{"formula": "Sn2SSe", "case": "ultrathin sheet", "xc": "PBE0@PBE", "E_vac − E_VBM [eV]": 4.65}
{"formula": "ScSbS3", "case": "ultrathin sheet", "xc": "DFT-PBE", "remark": "doubtful", "E_vac − E_VBM [eV]": 5.33}
{"formula": "MoO3", "case": "sheet, +2% biaxial strain in its plane", "xc": "WC", "E_vac − E_VBM [eV]": 8.30}
{"formula": "ZnCl2", "case": "ultrathin sheet, in-plane ε_xx = ε_yy = -2%", "xc": "revPBE+D3(BJ)", "E_vac − E_VBM [eV]": 7.57}
{"formula": "MgCl2", "case": "ultrathin sheet, lattice fixed to that of MgBr2", "xc": "AM05", "E_vac − E_VBM [eV]": 8.10}
{"formula": "AsSbS3", "case": "ultrathin sheet", "xc": "DFT-PBE", "remark": "doubtful", "E_vac − E_VBM [eV]": 6.03}
{"formula": "Bi2InSbTe6", "case": "sheet, +1% biaxial strain in its plane", "xc": "PW91", "remark": "doubtful", "E_vac − E_VBM [eV]": 5.37}
{"formula": "SnHfO3", "case": "ultrathin sheet", "xc": "DFT-PBEsol", "E_vac − E_VBM [eV]": 5.50}
{"formula": "GeS", "case": "ultrathin sheet, in-plane ε_xx = ε_yy = +1%", "xc": "HSE06@PBE", "E_vac − E_VBM [eV]": 5.60}
{"formula": "GeSSe", "case": "sheet", "xc": "MS2", "remark": "doubtful", "E_vac − E_VBM [eV]": 6.26}
{"formula": "In2SeS", "case": "ultrathin sheet, in-plane ε_xx = ε_yy = +1%", "xc": "DFT-PBEsol", "remark": "doubtful", "E_vac − E_VBM [eV]": 6.21}
{"formula": "BiInSe3", "case": "ultrathin sheet, uniaxial strain of +2.4% in the sheet plane, transverse to the shortest primitive vector", "xc": "DFT-PBE", "E_vac − E_VBM [eV]": 5.83}